Computed values

formula, functional, remark, electronic reaction energy [eV], reaction free energy with each gas at 1 bar (200 °C) [eV], reaction free energy with each gas at 1 bar (300 °C) [eV], reaction free energy with each gas at 1 bar (400 °C) [eV]
reaction MoO2I2(g) + 2 SiH4(g) → Mo(s) + 2 SiO(g) + 4 H2(g) + 2 I(g), RPBE//rev-vdW-DF2, "this method missed its lab check, putting depositions too far uphill", 5.61, 2.65, 2.07, 1.49